Formula; Symmetry; Functional; Result
BGaHO₉P₂Rb; P2₁/c; r2SCAN shifted to the HSE06 gap; "long-wavelength refractive index 1.58; high-frequency dielectric constant 2.48; refractive index at 589 nm 1.59; long-wavelength refractive-index anisotropy 0.012; birefringence at 589 nm 0.012; Abbe number 86"
BaF₇MgMo; P2₁/c; r2SCAN+U; "Vzz(Ba) 4.95 ×10²¹ V/m²; barium electric field gradient (EFG) asymmetry parameter 0.95; Ba quadrupolar coupling constant CQ (absolute value) 28.3 MHz; highest zero-field quadrupole resonance frequency of the Ba nuclei 16.1 MHz; Vzz(Mg) -1.10 ×10²¹ V/m²; magnesium electric field gradient (EFG) asymmetry parameter 0.30"
PRb₅Te; P4/mmm; r2SCAN+rVV10; "ab-plane hole mass 0.83 m_e; hole effective mass along [001] 1.9 m_e"
Ba₂Fe₂O₆Sr; I4/mmm; r2SCAN+U; volume per atom 15 Å3/atom
As₄F₁₈Fe; P2₁/c; HSE06; magnitude of the largest Fe magnetic moment within atomic spheres 3.50 μB
B₂Ni₆P; Immm; r2SCAN; "width of the hyperbolic region 0.00 eV; interband ε2 averaged over 800–2500 nm 48"
BiHgF5; C2/c; r2SCAN; me* 1.60 m_e
La₅Pt; Cm; r2SCAN; "d(log moment)/d(log volume) 1.95; bulk modulus 21.3 GPa"
CaCl₈Rb₆; R3̄; r2SCAN+rVV10; "n(Rb 4p) per atom summed over filled states 6.0; mean energy of the filled rubidium 4p states measured from the valence band edge -8.51 eV; n(Cl 3p) per atom summed over filled states 5.8; mean energy of the filled chlorine 3p states measured from the valence band edge -0.74 eV"
CoF₆MgPb; P3̄1c; r2SCAN+U; average spin moment per Co atom including induced moments 3 μB
Ag₂Ca₈Pd; C2/m; r2SCAN; "n(Pd 4d) per atom summed over filled states 9.7; barycentre of the filled part of the Pd 4d band referenced to the Fermi energy -2.83 eV; n(Ag 4d) per atom summed over filled states 9.9; barycentre of the filled part of the Ag 4d band referenced to the Fermi energy -4.95 eV"
Mn₇Ti₅; P3̄m1; r2SCAN; volume per atom 14 Å3/atom
AtClK₂; R3̄m; r2SCAN+rVV10; me* 0.35 m_e
BiLiPb₂Te₄; P2/m; r2SCAN+rVV10; "n(Te 5s) per atom summed over filled states 1.8; mean energy of the filled tellurium 5s states measured from the valence band edge -10.77 eV; n(Te 5p) per atom summed over filled states 4.5; mean energy of the filled tellurium 5p states measured from the valence band edge -2.21 eV"
Ca₂LaZn₃; Cmmm; r2SCAN; "mean atoms-in-molecules (AIM) basin volume for Ca 15.5 Å³; mean atoms-in-molecules (AIM) basin volume for La 25.8 Å³; mean atoms-in-molecules (AIM) basin volume for Zn 31.4 Å³"
B₂CoHf₂; Cmmm; r2SCAN; "Vzz(Hf) -5.11 ×10²¹ V/m²; hafnium electric field gradient (EFG) asymmetry parameter 0.37; Hf quadrupolar coupling constant CQ (absolute value) 416 MHz; highest zero-field quadrupole resonance frequency of the Hf nuclei 87.9 MHz; Vzz(Co) -0.62 ×10²¹ V/m²; cobalt electric field gradient (EFG) asymmetry parameter 0.58"